## Bi₂PtO₆ (P6₃/mcm, no. 193)
r2SCAN+rVV10 results
computed bandgap energy: 0.00 eV

## Na₁₅CaIn₄O₉F₁₁ (R3m, no. 160)
HSE06 results
computed bandgap energy: 1.82 eV

## LiAl(CN2)2 (Pbcn)
r²SCAN results
computed bandgap energy: 4.02 eV

## BePtSe₃ (R3m, no. 160)
r2SCAN+rVV10 results
computed bandgap energy: 0.00 eV

## Ag₃ScZrTe₅ (Pm, no. 6)
r2SCAN+rVV10 results
computed bandgap energy: 0.23 eV

## Sr₃Zn₂O₅ (Ccce, no. 68)
r²SCAN results
computed bandgap energy: 2.28 eV

## Ba₂Ni₂O₅ (Aea2, no. 41)
r2SCAN+U results
computed bandgap energy: 1.81 eV

## Sr₄Ru₂MoO₁₂ (R3̄, no. 148)
r²SCAN results
computed bandgap energy: 1.09 eV

## NbVS₄ (Pmma, no. 51)
HSE06 results
computed bandgap energy: 0.00 eV

## LiVMoO6 (Cm)
HSE06 results
computed bandgap energy: 4.16 eV

## AlPO₄ (C2/m, no. 12)
DD-r2SCANH results
computed bandgap energy: 10.18 eV
lab value: AlPO4 (phase not stated): optical gap 8.1 eV

## Y₅N₄ (C2/m, no. 12)
r²SCAN results
computed bandgap energy: 0.00 eV